DFT results

Compound, Case, Theory, Remark, Gas-phase electronic part of the Gibbs energy barrier at 25 °C [kJ/mol], Continuum solvation part of the Gibbs energy barrier at 25 °C [kJ/mol], Zero-point part of the Gibbs energy barrier at 25 °C [kJ/mol], Thermal enthalpy part of the Gibbs energy barrier at 25 °C [kJ/mol], Entropic (-TΔS) part of the Gibbs energy barrier at 25 °C [kJ/mol]
Si–O bond cleavage in Si(OSiH3)2F-OSiH3 (SiO2 cluster model) by HF with H3PO4 in aqueous solution, "associative mechanism, 3 additional explicit waters, preformed etchant complex at 1 mol/L", ωB97M-V/SMD//B3LYP-D4, this method missed its lab check, -35.8, 19.2, 11.4, -3.6, 68.8
wet-etch step in which HF in water breaks the Si-O bond of the SiO2 cluster model Si(OSiH3)(OH)2-OH, "extra explicit waters: 3, etchant: 1 M, mechanism: associative", ωB97M-V/SMD//B3LYP-D4, this method missed its lab check, 25.7, -36.4, 10.9, -3.4, 58.3
"Ge–Sn hydrolysis (cluster: GeH2(OH)-SnH3, model for: GeSn, reagent and solvent: water)", "3 additional explicit water molecules, pure water, direct pathway without an adduct", ωB97M-V/SMD//B3LYP-D4, this method missed its lab check, 181.1, -96.7, -2.8, 0.6, 38.0
"aqueous reaction SiH(OH)2-NHSiH3 + HF2⁻ (Si–N scission, SiN_x cluster model)", "extra explicit waters: 3, etchant: 1 M, mechanism: associative", ωB97M-V/SMD//B3LYP-D4, this method missed its lab check; ωB97M-V's Si-N barriers are far below those from measured etch rates, -61.9, 42.6, 14.9, -6.2, 66.8
oxidative reaction of H2O2 with the Si–H bond of SiH(GeH3)F–H (a molecular model of SiGe) in aqueous medium, multistep oxidation in 1 M etchant with 3 extra explicit solvent waters, ωB97M-V/SMD//B3LYP-D4, this method missed its lab check, 56.3, -1.8, 0.2, -0.3, 49.8
the aqueous cleavage of the Si-Cl bond of SiH(SiH3)2-Cl (a cluster model of silicon after a halogen's etch) by acid hydrolysis with H3O⁺, "3 further explicit waters, etchant at 1 mol/L, direct path with no adduct", ωB97M-V/SMD//B3LYP-D4, "this method missed its lab check; probably too high, as the hydronium must stay beside the bond", 91.8, -66.4, 15.2, -4.4, 63.2
Si–Si bond oxidation in SiH2(OH)-Si(OH)3 (Si cluster model) by aqueous HO2⁻, multistep oxidation in 1 M etchant with 3 extra explicit solvent waters, ωB97M-V/SMD//B3LYP-D4, this method missed its lab check, 85.2, -49.4, -5.4, -0.3, 2.8
the aqueous cleavage of the Ge-H bond of GeH(GeH3)2-H (a cluster model of germanium) by F⁻, "6 further explicit waters, etchant at 1 mol/L, direct path with no adduct", ωB97M-V/SMD//B3LYP-D4, this method missed its lab check; ωB97M-V's barriers for Ge and SiGe are far above those from measured etch rates, 83.0, 27.9, -4.7, 1.5, 52.0